Calculated properties

When Br6 Fe1 In1 [P1̄, No. 2] is calculated with MS1, the maximum spin magnetic moment on a single atom is 3.878 μB.
When MgCd3Te4 [P3m1] (on the lattice of MgZn3Te4) is calculated with DFT-r2SCAN (remark: without LO-TO splitting), the highest-frequency Γ mode without LO–TO splitting is 316 cm-1.